Calculated properties

We ran LDA on Cu2ZrP2 (space group P-3m1) (+1.2% uniaxial strain along [0001]) and found that its atomic volume is 14.8 Å3/atom.
We ran SevenNet-0 (machine-learned potential) on tetragonal PtCoW8Si2 (space group P422, tetragonal) and found that its lowest q = 0 optical phonon frequency ν_opt (minus sign if imaginary) is 59.34 cm^-1.